We ran DFT-r2SCAN on Zr4C2SbAs (P-6m2) and found that its E_f is -1.02 eV per atom.

We ran DFT-r2SCAN on CsBaSbF₆ (P3) and found that its E_f is -3.19 eV per atom.

We ran DFT-r2SCAN on HoAl₃C₃ (P6₃/mmc) and found that its E_f is -0.46 eV per atom.

When InTaO₄ (Pbcn) is calculated with DFT-r2SCAN, the E_f is -2.53 eV per atom.

We ran r2SCAN+U on Ba₂TmCu₃O₆ (P4/mmm) and found that its E_f is -2.21 eV per atom.

We ran r2SCAN+rVV10 on La₃BiAsO (P2₁/m) and found that its E_f is -2.07 eV per atom.

When Y3PdAg (P-1) is calculated with DFT-r2SCAN, the E_f is -0.41 eV per atom.

We ran DFT-r2SCAN on Ag2Pb3Bi7Cu3S16 (P21/m) and found that its E_f is -0.42 eV per atom.

We ran DFT-r2SCAN on Ni₈Rh₂Zn (C2/m) and found that its E_f is -0.03 eV per atom.

We ran DFT-r2SCAN on Ba5PtAg (P21/m) and found that its E_f is -0.36 eV per atom.

We ran DFT-r2SCAN on CuFe₂Se₄ (Fd3̄m) and found that its E_f is -0.29 eV per atom.

When Sr2Pd4GaAs3 (P-4m2) is calculated with DFT-r2SCAN, the E_f is -0.82 eV per atom.